DFT results

free-standing (111) slab of polar orthorhombic (Pca21) ZrO$_{2}$ with 4 cation layers, polarization along c, 1 OH⁻ adsorbed on the positive surface and 1 H⁺ on the negative surface per 46 Å² cell by PBEsol on r2SCAN+rVV10 geometries (remark: not checked against measurements; sensitive to the arrangement of H) -> vacuum level on the side the polarization points toward minus that on the opposite side 0.32 eV
free-standing (011) slab of polar orthorhombic (Pca21) HfO$_{2}$ with 8 cation layers, polar c axis, 1 NH substituting for O per face in a 37 Å² surface cell by r2SCAN on r2SCAN+rVV10 geometries (remark: not checked against measurements; it may have no barrier to the lower form; sensitive to the arrangement of H; only metastable) -> vacuum level on the side the polarization points toward minus that on the opposite side -1.29 eV
a free-standing (100) film of 6 cation layers cut from polar orthorhombic (Pca21) Hf0.5Zr0.5O2, polar axis c, Hf and Zr in alternate planes, with 1 × (O replaced by NH) on each face per 26 Å² cell by LDA on r2SCAN+rVV10 geometries (remark: not checked against measurements; sensitive to the arrangement of H) -> vacuum level on the side the polarization points toward minus that on the opposite side -0.20 eV